Calculated properties

crystal; symmetry; functional; ΔHf [eV/atom]
Cu3Ga8Pt; P4/mmm, no. 123; LDA; -0.2